Calculated properties

We ran AFQMC on Rb2SnH6 (space group Fm-3m) and found that its cohesive energy is 2.171 eV/atom.
When NaCdPO4 (space group I-4) is calculated with AFQMC, the cohesive energy is 4.566 eV/atom.
We ran AFQMC on LiNaSO4 (space group I-4) and found that its cohesive energy is 4.390 eV/atom.
When Be3P2 (space group P6_3/mmc) is calculated with AFQMC, the cohesive energy is 3.691 eV/atom.
When MgIn2SiO6 (space group R-3) is calculated with AFQMC, the cohesive energy is 5.157 eV/atom.
When Sn2AsPS6 (space group R3) is calculated with AFQMC, the cohesive energy is 3.447 eV/atom.
We ran AFQMC on Ba2SiO4 (space group I4/mmm) and found that its cohesive energy is 5.710 eV/atom.
We ran AFQMC on RbK2TeH (space group P4/mmm) and found that its cohesive energy is 2.280 eV/atom.
When LiClF4 (space group I-4) is calculated with AFQMC, the cohesive energy is 2.373 eV/atom.
When MgCaSe2 (space group R3m) is calculated with AFQMC, the cohesive energy is 3.836 eV/atom.
We ran AFQMC on MgB2C2 (space group I4/mcm) and found that its cohesive energy is 5.775 eV/atom.
We ran AFQMC on Ga2Al2PAs3 (space group Cm) and found that its cohesive energy is 3.741 eV/atom.